Task: estimate the DFT-r2SCAN result for Al₂CO (space group P-4m2, tetragonal).
Answer: Debye temperature from elastic constants 864.1 K

Q: What does DFT-PBEsol give for Zn5S2SeTe2 (space group R3m)?
A: The Debye temperature from elastic constants is 268.8 K.

Task: estimate the DFT-PBEsol result for Al₅PtTiW (space group Pmm2, orthorhombic).
Answer: Debye temperature from elastic constants 438.1 K

Q: What does DFT-PBEsol give for GaN₈Sc₆Y (space group Cmmm, orthorhombic)?
A: The Debye temperature from elastic constants is 773.3 K.

Q: What does DFT-HSE06 give for BeCd₂HgS₄ (space group R3m, rhombohedral)?
A: The Debye temperature from elastic constants is 213.7 K.

Task: estimate the DFT-r2SCAN result for MgTa2S6 (space group C2/m).
Answer: Debye temperature from elastic constants 164.5 K

Q: What does DFT-PBEsol give for C₂SiV (space group Pmn2₁, orthorhombic)?
A: The Debye temperature from elastic constants is 658.4 K.

Task: estimate the DFT-PBEsol result for GePt₈Sn (space group C2/m, monoclinic).
Answer: Debye temperature from elastic constants 237.9 K

Task: estimate the DFT-PBEsol result for Ag₂CaSe₂ (space group P-3m1, trigonal).
Answer: Debye temperature from elastic constants 234.8 K

Q: What does DFT-PBEsol give for GeHfO₄ (space group I4₁/amd, tetragonal)?
A: The Debye temperature from elastic constants is 508.2 K.

Q: What does DFT-HSE06 give for Cl₂F₄Rb₂Zr (space group C2/m, monoclinic)?
A: The Debye temperature from elastic constants is 181.9 K.

Task: estimate the DFT (LDA) result for RbZnAs (space group P63/mmc).
Answer: Debye temperature from elastic constants 261.3 K

Q: What does DFT-PBEsol give for Ag₂MgS₄Sn (space group P-42m, tetragonal)?
A: The Debye temperature from elastic constants is 223.1 K.

Task: estimate the DFT-PBEsol result for YScAu2O6 (space group P2/m).
Answer: Debye temperature from elastic constants 332.2 K

Task: estimate the DFT-PBEsol result for MgS₂Sc (space group R-3m, rhombohedral).
Answer: Debye temperature from elastic constants 540.0 K

Task: estimate the DFT-PBEsol result for Bi₂OSe₂ (space group Cmc2₁, orthorhombic).
Answer: Debye temperature from elastic constants 185.9 K

Task: estimate the DFT-PBEsol result for MoSi₆W₂ (space group Fmmm, orthorhombic).
Answer: Debye temperature from elastic constants 656.2 K

Q: What does DFT-PBEsol give for LaPd₂Sn (space group R-3m, rhombohedral)?
A: The Debye temperature from elastic constants is 224.2 K.

Task: estimate the HISS result for LiSSeY (space group R3m, rhombohedral).
Answer: Debye temperature from elastic constants 304.7 K

Q: What does DFT-PBEsol give for Al₂MoW (space group P4mm, tetragonal)?
A: The Debye temperature from elastic constants is 465.1 K.

Task: estimate the DFT-PBEsol result for AlLiS₂ (space group P-3m1, trigonal).
Answer: Debye temperature from elastic constants 539.2 K

Task: estimate the DFT-PBEsol result for Cl₂F₄K₂Ti (space group C2/m, monoclinic).
Answer: Debye temperature from elastic constants 238.8 K

Q: What does DFT-PBEsol give for N₄NbTa₂Ti (space group Pmm2, orthorhombic)?
A: The Debye temperature from elastic constants is 668.3 K.

Task: estimate the DFT-PBEsol result for BCuPt₂ (space group P-3m1, trigonal).
Answer: Debye temperature from elastic constants 237.5 K